{"formula": "YScAl2O6", "sg": "R32", "xc": "r2SCAN meta-GGA", "volume [Å³ per atom]": 9.8}
{"formula": "ordered Ge₀.₂₅Si₀.₇₅", "sg": "P3m1", "case": "P_Ge (site 3 of 3), 1/9 substitution", "xc": "r2SCAN meta-GGA", "remark": "doubtful", "net spin moment of the cell [μB]": 0.303, "largest spin moment on one atom [μB]": 0.018}
{"formula": "2H graphite (C)", "case": "2D form, 3 ML", "xc": "DFT-LDA", "cleavage energy [J/m²]": 0.14}
{"formula": "ordered Li₂MgSi₀.₅Sn₀.₅", "sg": "Cmm2", "case": "V_Li× (site 1 of 5), 32-atom host supercell, chemical potentials taken from the elemental phases", "xc": "SevenNet-l3i5 (machine-learned potential)", "formation energy [eV]": -0.12}
{"formula": "Zr2SnGeSi2N8", "sg": "Pm", "xc": "MACE-MPA-0+D3(BJ) (machine-learned potential)", "volume [Å³ per atom]": 13.6}
{"formula": "ordered Si₀.₅Ge₀.₂₅Sn₀.₂₅", "sg": "P3m1", "case": "Bi_Sn (next to 3 Ge and 1 Si), 25% Bi doping", "xc": "r2SCAN meta-GGA", "lattice constant a [Å]": 4.076, "lattice constant c [Å]": 13.78, "mean distance from the doped site to its 4 nearest neighbours [Å]": 2.760, "change in volume per atom [%]": 2.460}
{"formula": "WMo3Se8", "sg": "P-6m2", "xc": "r2SCAN+D3(BJ)", "calculated widest gap near the Fermi level [eV]": 0.966, "calculated gap between filled and empty levels [eV]": 0.966}
{"formula": "HfCoSi", "sg": "Imm2", "case": "under -0.75% of biaxial strain in the (110) plane (on the ordered crystal's own axes)", "xc": "DFT (PBEsol)", "lattice constant a [Å]": 4.013, "lattice constant b [Å]": 4.078, "lattice constant c [Å]": 5.675}
{"formula": "BaSrZrTiO6", "sg": "F-43m", "xc": "DFT (PBE)", "elastic Debye temperature [K]": 565.5}
{"formula": "GaIn₅N₆", "sg": "P31m", "case": "Hg_In (site 2 of 2), 1/15 substitution", "xc": "r2SCAN+rVV10", "remark": "doubtful: the moment doesn't fit the electron count, so bands are partly filled on this k-mesh", "calculated gap between filled and empty levels [eV]": 0.000}
{"formula": "CuO₂Sn", "sg": "Pm", "case": "V_Sn× (site 3 of 3), 24-atom host supercell, chemical potentials taken from the elemental phases", "xc": "DFT-LDA", "formation energy [eV]": 3.31}
{"formula": "ordered InSe₀.₅S₀.₅", "sg": "R3m", "case": "2D form, 4 ML", "xc": "PBE+D3(BJ)", "cleavage energy [J/m²]": 0.31}
{"formula": "PtZnO2", "sg": "P4/nmm", "case": "sheet, 2 layers", "xc": "rev-vdW-DF2", "remark": "doubtful", "hole mass (harmonic mean over directions) [m_e]": 1.385}
{"formula": "BeO₂Zn", "sg": "P3m1", "xc": "HSE06@PBE", "calculated widest gap near the Fermi level [eV]": 3.974, "calculated gap between filled and empty levels [eV]": 3.974}
{"formula": "A15 V3Si", "sg": "Pm-3n", "xc": "r2SCAN+rVV10", "density of states within about 0.4 eV of the Fermi level [states/eV per atom]": 1.181}
{"formula": "LiAlO2", "sg": "P41212", "case": "(001) surface, 7.8 Å film", "xc": "PW91", "calculated band gap [eV]": 3.85}